Calculated properties

## a-SiO₂/a-InGaZnO₄ interface with a nearby oxygen vacancy, distance from interface 2 into the amorphous SiO₂: 1.5 Å
HISS results
remark: one site in one model; one charge is only metastable; includes a wider rearrangement of the stack; an unsure charge correction; the same calculation in HSE06 missed its lab check
ε(+2/+1) − E_VBM, a-InGaZnO₄: 5.85 eV